First-principles data

DFT (r2SCAN) gives a free-standing 1.23 nm thick (111) film of CoSi2 [Fm-3m] (12 atomic layers, both faces Si-terminated and cut 0.77 Å above the next Co layer, with 8.2 N atoms/nm² adsorbed in an ordered layer on the top face) (remark: not checked against measurements; the adsorbed layer is unstable against desorbing as molecules) a nitrogen adsorption energy ΔE_ads per adatom (referenced to ½ N2, negative if favorable, without zero-point correction) of 1.26 eV.
DFT (r2SCAN) predicts that an unsupported 0.72-nm-thick nanosheet with (100) faces, made of nickel monoaluminide [Pm-3m, cubic] (5 atomic layers thick, Al-terminated top and bottom, top side covered with 6.1 ordered N adatoms per nm²) (remark: not checked against measurements) has a nitrogen adsorption energy ΔE_ads per adatom (referenced to ½ N2, negative if favorable, without zero-point correction) of -1.32 eV.
DFT (r2SCAN) gives an unsupported 0.66-nm-thick nanosheet with (111) faces, made of metallic rhodium [Fm-3m, cubic] (slab of 3 atomic layers, ordered N adlayer (8 atoms/nm²) on the top surface) (remark: not checked against measurements; magnetic here, unlike the bulk, perhaps spuriously; the adsorbed layer is unstable against desorbing as molecules) a nitrogen adsorption energy ΔE_ads per adatom (referenced to ½ N2, negative if favorable, without zero-point correction) of 0.07 eV.
DFT (r2SCAN) gives an unsupported 1.84-nm-thick nanosheet with (010) faces, made of nickel monosilicide [Pnma, orthorhombic] (slab of 11 atomic layers, ordered N adlayer (3.5 atoms/nm²) on the top surface) (remark: not checked against measurements) a nitrogen adsorption energy ΔE_ads per adatom (referenced to ½ N2, negative if favorable, without zero-point correction) of -1.16 eV.